DFT results

formula & symmetry & functional & result \\
\hline
Ag-Au-Al compound Ag$_5$Au$_5$Al$_2$ & No. 12 & r²SCAN & unscreened Drude plasma energy 6.78 eV; smallest eigenvalue of the unscreened plasma frequency tensor 6.49 eV; −ε$_1$/ε$_2$ at 633 nm 1.8; total solar absorptance of an opaque surface 20 %; T$_{vis}$ of a 10 nm film 36 %; width of the energy range where the principal components of Re ε differ in sign 0.00 eV \\
AgBa$_2$O$_2$F & No. 166 & r²SCAN & mean atomic volume 22.6 A^3/atom \\
nickel iridium antimonide (Ni$_2$IrSb) & No. 123 & r²SCAN & mean Bader charge on nickel atoms 0.07 e; mean Bader charge on iridium atoms -0.77 e; mean Bader charge on antimony atoms 0.64 e \\
AgTcF6 & R-3 & r²SCAN & saturation magnetization 0.20 T; spin polarization at E$_F$ 100 % \\
HoMgIn & P-62m & r²SCAN & mean atomic volume 24.9 A^3/atom \\
U3Pt3Sn4 & I-43d & r²SCAN & number of electrons in occupied 5s states per Sn atom 1.3; Sn 5s-band center vs. E$_F$ (occupied states) -7.38 eV; number of electrons in occupied 5p states per Sn atom 2.5; Sn 5p-band center vs. E$_F$ (occupied states) -2.67 eV \\
Ta-Pt-Cu compound TaPt$_6$Cu$_5$ & No. 65 & r²SCAN & density of states at the Fermi level with spin-orbit coupling 0.33 per eV per atom; cohesive energy with SOC 5.19 eV/atom \\
Ca3Ag3SbAs2 & P-62m & r²SCAN & B$_0$ 64 GPa \\